Calculated properties

compound; space group; theory; result
tetragonal Sn3Ni4Y2Mg; P-4m2; DFT-PBEsol; ΔHf -0.50 eV atom⁻¹
monoclinic LaC2; C2/c; DFT (r2SCAN); "DOS within ~0.2 eV of EF 0.309 states/eV per atom; G_VRH 37.24 GPa; Hill-averaged Young's modulus 97.51 GPa; νH 0.309; speed of sound (longitudinal, polycrystalline) 5.083 km s⁻¹; vt (polycrystal) 2.671 km s⁻¹"